First-principles data

Calculations on a surface Co atom (bonded to 9 Co, and to Si and Cl of the adsorbate; 0.2 Å above the adsorbate-free surface's top heavy atom) beside reacted SiCl4 (split into Cl2Si (on Co) and 2 × Cl (on Co)) on adsorbate-free Co (0001) facet (adsorbed at an areal density of 1.19/nm²) with r²SCAN ΔSCF on r²SCAN+rVV10 geometries (remark: its lab check passed, but had no case like this; other products may be lower; about the mean of a spin-split line) yield a Co 2p3/2 core-level shift with respect to the substrate line of -0.18 eV, an initial-state Co 2p3/2 chemical shift referenced to the substrate signal of -0.28 eV and a Co 2p3/2 core-level shift from the substrate line (final-state part only) of 0.10 eV. Calculations on a surface Co atom (bonded to 7 Si, and to Al of the adsorbate; 0.6 Å below the adsorbate-free surface's top heavy atom) beside intact adsorbed AlMe2(OiPr) on Si-terminated bare CoSi2(111) surface (outermost trilayer Si-Co-Si) (adsorbed at an areal density of 0.91/nm²) with RPBE ΔSCF on r²SCAN+rVV10 geometries (remark: its lab check passed, but had no case like this; at best metastable, as a reacted form is lower) yield a Co 2p3/2 core-level shift with respect to the substrate line of -0.04 eV.